Computed values

Within DFT (r2SCAN), orthorhombic cesium alanate is found to have a mean longitudinal optical phonon energy of 37 meV. Within r²SCAN+rVV10 and r²SCAN, BaCaMgAsP (Cmc2_1) is found to have a mean longitudinal optical phonon energy of 28 meV. Within DFT (r2SCAN), MgTa2N4 (Cmcm) is found to have a mean longitudinal optical phonon energy of 71 meV. Within r²SCAN+rVV10 and r²SCAN, La3AlSe6 (Cmc21) is found to have a mean longitudinal optical phonon energy of 26 meV. NaLuCl4 (Pbcn) was studied in r²SCAN+rVV10 and r²SCAN, where its mean longitudinal optical phonon energy equals 26 meV. Within DFT (r2SCAN), Mg2SnGeN4 (Pmn2_1) is found to have a mean longitudinal optical phonon energy of 86 meV. Within DFT (r2SCAN), Mg2PdO4 (Imma) is found to have a mean longitudinal optical phonon energy of 72 meV. hexagonal gallium(II) telluride (P6_3/mmc) was studied in r²SCAN+rVV10 and r²SCAN, where its mean longitudinal optical phonon energy equals 25 meV. Within DFT (r2SCAN), calcium orthostannate (Imma) is found to have a mean longitudinal optical phonon energy of 68 meV. 3R-zirconium dichloride was studied in r²SCAN+rVV10 and r²SCAN, where its mean longitudinal optical phonon energy equals 35 meV. Within DFT (r2SCAN), AgZnPS4 (Pna2_1) is found to have a mean longitudinal optical phonon energy of 31 meV. Within r²SCAN+rVV10 and r²SCAN, TlBiS2 (R-3m) is found to have a mean longitudinal optical phonon energy of 27 meV. LiBeSb (P6_3mc) was studied in DFT (r2SCAN), where its mean longitudinal optical phonon energy equals 39 meV. Cr2ZrO8 (Pmn2_1) was studied in DFT (r2SCAN), where its mean longitudinal optical phonon energy equals 66 meV. Within DFT (r2SCAN), Cu2ScInO4 (P-3m1) is found to have a mean longitudinal optical phonon energy of 62 meV. MgZn2MoN4 (I-42m) was studied in DFT (r2SCAN), where its mean longitudinal optical phonon energy equals 75 meV. Y2Cu2O2SeS (P4mm) was studied in DFT (r2SCAN), where its mean longitudinal optical phonon energy equals 37 meV. Within r²SCAN+rVV10 and r²SCAN, RbYTe2 (P6_3/mmc) is found to have a mean longitudinal optical phonon energy of 21 meV. Ca4BiNTe (Cmcm) was studied in r²SCAN+rVV10 and r²SCAN, where its mean longitudinal optical phonon energy equals 34 meV. Within r²SCAN+rVV10 and r²SCAN, Sc2CF2 (P-3m1) is found to have a mean longitudinal optical phonon energy of 72 meV. Cu3ScS3 (R-3) was studied in DFT (r2SCAN), where its mean longitudinal optical phonon energy equals 37 meV. Ag2MgGeTe4 (I-42m) was studied in r²SCAN+rVV10 and r²SCAN, where its mean longitudinal optical phonon energy equals 24 meV. Within DFT (r2SCAN), BiPtSbO6 (P-31c) is found to have a mean longitudinal optical phonon energy of 44 meV. Within DFT (r2SCAN), MgZn2O3 (Cc) is found to have a mean longitudinal optical phonon energy of 74 meV.